Crystal & Case & Theory & Remark & ¹⁷O quadrupolar coupling constant C_Q [MHz] & Asymmetry η$_{Q}$ of the quadrupole coupling tensor \\
\hline
InGaZnO$_{4}$ in a low-density amorphous state at 5.24 g/cm³ & O atom (bonded to 1 In, 1 Ga and 1 Zn; 2.82 Å from the defect) at an O vacancy holding one H (charge -1; as H on metal; the missing O was bonded to 2 Ga and 1 Zn; nearest metals Ga at 1.8 Å, Ga at 1.9 Å, Zn at 2.4 Å, Zn at 3.1 Å and Zn at 3.3 Å) & r2SCAN meta-GGA & such values missed their lab check; a learned potential made the glass; metals trap two of the electrons, and in HSE06 such forms are almost never as stable as charge +1; the sign means little, as η is near 1 & 5.27 & 0.94 \\